Simulation summary

formula	case	functional	remark	quadrupolar coupling constant C_Q of ¹¹⁵In [MHz]	electric field gradient asymmetry parameter
bixbyite indium(III) oxide	F_O-V_In associate, charge -1, spin 1/2, on the In site with 6 O at a mean 2.19 Å, about C1 symmetry, nucleus: In with 6 O at 2.05 to 2.28 Å, 2.28 Å from the atom with the most spin	HSE06 hybrid DFT	this charge is never the stable one; the sign means little, as η is near 1	-203	0.98